Simulation summary

formula & space group & functional & remark & E$_{form}$ [eV/atom] \\
\hline
VRb$_2$Se$_5$ & C2 & MACE-MPA-0 (machine-learned potential) & not the ground state & -0.78 \\